At the r2SCAN+U+rVV10 level, K2CdNiCl6 [No. 166] shows an E_hull of 50 meV atom⁻¹ and a density ρ of 3.05 g/cm³. According to r²SCAN, ScAgGa2 [Pnma] has a shear modulus G of 57.4 GPa, a modulus of elasticity of 144 GPa, a negative ratio of transverse to axial strain of 0.25, a density ρ of 6.94 g/cm³, a bulk modulus B of 98.1 GPa and an elastic anisotropy (universal index) of 0.14. At the GW (G₀W₀@r2SCAN) level, RbNdO2 [R-3m] (remark: 4f levels left out) shows a calculated VBM–CBM gap of 5.60 eV. At the r2SCAN+rVV10 level, C15H12N4S [No. 2] shows a formation energy from the elements of 0.08 eV atom⁻¹. At the r2SCAN+rVV10 level, K3TbBi2Te6 [No. 12] shows an electron band mass of 0.46 m₀. According to r2SCAN+rVV10, LaSeF [Pnma] has an E_hull of 104 meV atom⁻¹, an E_coh per atom of 5.88 eV atom⁻¹ and a density ρ of 5.22 g/cm³. At the r2SCAN+rVV10 level, Fr5CuO2Te [P4/mmm] shows a number of electrons in occupied 3d states per Cu atom of 9.5, a barycentre of the filled part of the Cu 3d band referenced to the valence band edge Ev of -2.00 eV, a number of electrons in occupied 2p states per O atom of 5.3, a barycentre of the filled part of the O 2p band referenced to the valence band edge Ev of -2.22 eV, a number of electrons in occupied 5s states per Te atom of 1.9 and a barycentre of the filled part of the Te 5s band referenced to the valence band edge Ev of -10.34 eV. According to r²SCAN, TiIrPdAl [No. 216] has a density of states at the Fermi level of 0.58 per eV per atom. According to r2SCAN+rVV10, Sr3ScHf2As6 [No. 12] has a bare intraband plasma frequency ħω_p of 2.62 eV, a lowest of the three principal unscreened plasma energies of 2.01 eV, a position of the lowest plasmon resonance of 15.25 eV, an αs (opaque sample) of 62 %, a VLT (10 nm film) of 38 % and a spectral width of the hyperbolic regime of 0.00 eV. According to r²SCAN, Fe4AlGe [No. 26] has a logarithmic volume derivative of the magnetic moment of 0.64 and a bulk modulus B of 155 GPa. At the r²SCAN level, V2ReRu [No. 123] shows a vanadium 3d density of states at the Fermi energy per eV per vanadium atom of 1.19, a rhenium 5d density of states at the Fermi energy per eV per rhenium atom of 0.19 and a ruthenium 4d density of states at the Fermi energy per eV per ruthenium atom of 0.56. At the r²SCAN level, SrCuIn [No. 12] shows an absorption cross section per particle volume (C_abs/V) for a small sphere immersed in water, 400 to 700 nm of 31 μm²/μm³ and an absorption cross section per particle volume (C_abs/V) for a small sphere immersed in water, 700 to 1350 nm of 5.1 μm²/μm³.